DFT results

compound & system & functional & remark & result \\
\hline
gaseous Sb(SiMe3)3 & name: tris(trimethylsilyl)antimony & binary-encounter-Bethe (BEB) theory on Hartree-Fock orbitals with an ωB97M-V threshold & not checked against measurements & peak electron-impact TICS 40.9 Å²; position of the maximum in the electron ionisation cross-section 66 eV \\
gaseous Si(iPr)4 & name: tetraisopropylsilane & binary-encounter-Bethe (BEB) theory on Hartree-Fock orbitals with an ωB97M-V threshold & not checked against measurements & peak electron-impact TICS 36.1 Å²; position of the maximum in the electron ionisation cross-section 73 eV \\
gaseous Sn(tBu)(NMe2)3 & name: (tert-butyl)tris(dimethylamido)tin & binary-encounter-Bethe (BEB) theory on Hartree-Fock orbitals with an ωB97M-V threshold & not checked against measurements & peak electron-impact TICS 38.0 Å²; position of the maximum in the electron ionisation cross-section 74 eV \\
gaseous Rh(C2H4) & name: (ethylene)rhodium & binary-encounter-Bethe (BEB) theory on Hartree-Fock orbitals with an ωB97M-V threshold & not checked against measurements; Hartree-Fock's electronic state may differ from DFT's & peak electron-impact TICS 12.3 Å²; position of the maximum in the electron ionisation cross-section 72 eV \\
gaseous La(CF3)2 & name: bis(trifluoromethyl)lanthanum & binary-encounter-Bethe (BEB) theory on Hartree-Fock orbitals with an ωB97M-V threshold & not checked against measurements; Hartree-Fock's electronic state may differ from DFT's & peak electron-impact TICS 13.6 Å²; position of the maximum in the electron ionisation cross-section 102 eV \\
gaseous GaH(OH2) & name: aquahydridogallium & binary-encounter-Bethe (BEB) theory on Hartree-Fock orbitals with an ωB97M-V threshold & not checked against measurements & peak electron-impact TICS 6.57 Å²; position of the maximum in the electron ionisation cross-section 66 eV \\
gaseous GeMe3Cl & name: chlorotrimethylgermane & binary-encounter-Bethe (BEB) theory on Hartree-Fock orbitals with an ωB97M-V threshold & not checked against measurements & peak electron-impact TICS 15.3 Å²; position of the maximum in the electron ionisation cross-section 70 eV \\
gaseous iPrOH & name: isopropanol & binary-encounter-Bethe (BEB) theory on Hartree-Fock orbitals with an ωB97M-V threshold & - & peak electron-impact TICS 9.70 Å² \\
gaseous W(O)H2 & name: dihydridooxotungsten & binary-encounter-Bethe (BEB) theory on Hartree-Fock orbitals with an ωB97M-V threshold & not checked against measurements; Hartree-Fock's electronic state may differ from DFT's & peak electron-impact TICS 6.80 Å²; position of the maximum in the electron ionisation cross-section 76 eV \\
gaseous Nb(NEt2)2 & name: bis(diethylamido)niobium & binary-encounter-Bethe (BEB) theory on Hartree-Fock orbitals with an ωB97M-V threshold & not checked against measurements; Hartree-Fock's electronic state may differ from DFT's & peak electron-impact TICS 31.5 Å²; position of the maximum in the electron ionisation cross-section 74 eV \\
gaseous GaMe2(OEt) & name: ethoxodimethylgallium & binary-encounter-Bethe (BEB) theory on Hartree-Fock orbitals with an ωB97M-V threshold & not checked against measurements & peak electron-impact TICS 15.6 Å²; position of the maximum in the electron ionisation cross-section 79 eV \\
gaseous CFClBr2 & name: dibromochlorofluoromethane & binary-encounter-Bethe (BEB) theory on Hartree-Fock orbitals with an ωB97M-V threshold & not checked against measurements & peak electron-impact TICS 12.6 Å²; position of the maximum in the electron ionisation cross-section 74 eV \\
gaseous SiF3(NH2) & name: aminotrifluorosilane & binary-encounter-Bethe (BEB) theory on Hartree-Fock orbitals with an ωB97M-V threshold & not checked against measurements & peak electron-impact TICS 7.06 Å²; position of the maximum in the electron ionisation cross-section 108 eV \\
gaseous CrMe2 & name: dimethylchromium & binary-encounter-Bethe (BEB) theory on Hartree-Fock orbitals with an ωB97M-V threshold & not checked against measurements; its ionization threshold is unsure; Hartree-Fock's electronic state may differ from DFT's & peak electron-impact TICS 10.3 Å²; position of the maximum in the electron ionisation cross-section 74 eV \\
gaseous BrNO & name: nitrosyl bromide & binary-encounter-Bethe (BEB) theory on Hartree-Fock orbitals with an ωB97M-V threshold & not checked against measurements & peak electron-impact TICS 6.76 Å²; position of the maximum in the electron ionisation cross-section 74 eV \\
gaseous Ti(SiMe3)Cl3 & name: trichloro(trimethylsilyl)titanium & binary-encounter-Bethe (BEB) theory on Hartree-Fock orbitals with an ωB97M-V threshold & not checked against measurements; Hartree-Fock's electronic state may differ from DFT's & peak electron-impact TICS 23.6 Å²; position of the maximum in the electron ionisation cross-section 72 eV \\
gaseous EtSH & name: ethanethiol & binary-encounter-Bethe (BEB) theory on Hartree-Fock orbitals with an ωB97M-V threshold & - & peak electron-impact TICS 9.54 Å² \\
gaseous B(SMe)3 & name: tris(methanethiolato)borane & binary-encounter-Bethe (BEB) theory on Hartree-Fock orbitals with an ωB97M-V threshold & not checked against measurements & peak electron-impact TICS 21.5 Å²; position of the maximum in the electron ionisation cross-section 66 eV \\
gaseous TiF4 & name: titanium tetrafluoride & binary-encounter-Bethe (BEB) theory on Hartree-Fock orbitals with an ωB97M-V threshold & not checked against measurements; Hartree-Fock's electronic state may differ from DFT's & peak electron-impact TICS 6.53 Å²; position of the maximum in the electron ionisation cross-section 126 eV \\
gaseous Ir(acac)(C2H4) & name: (acetylacetonato)(ethylene)iridium & binary-encounter-Bethe (BEB) theory on Hartree-Fock orbitals with an ωB97M-V threshold & not checked against measurements; Hartree-Fock's electronic state may differ from DFT's & peak electron-impact TICS 26.2 Å²; position of the maximum in the electron ionisation cross-section 78 eV \\
gaseous Sn(O)Me2 & name: dimethyloxotin & binary-encounter-Bethe (BEB) theory on Hartree-Fock orbitals with an ωB97M-V threshold & not checked against measurements & peak electron-impact TICS 11.9 Å²; position of the maximum in the electron ionisation cross-section 72 eV \\
gaseous GeF3 & name: trifluorogermyl radical & binary-encounter-Bethe (BEB) theory on Hartree-Fock orbitals with an ωB97M-V threshold & - & peak electron-impact TICS 5.25 Å² \\
gaseous Ni(OAc) & name: (acetato)nickel & binary-encounter-Bethe (BEB) theory on Hartree-Fock orbitals with an ωB97M-V threshold & not checked against measurements; Hartree-Fock's electronic state may differ from DFT's & peak electron-impact TICS 10.3 Å²; position of the maximum in the electron ionisation cross-section 103 eV \\
gaseous ClO3 & name: chlorine trioxide & binary-encounter-Bethe (BEB) theory on Hartree-Fock orbitals with an ωB97M-V threshold & not checked against measurements & peak electron-impact TICS 5.81 Å²; position of the maximum in the electron ionisation cross-section 106 eV \\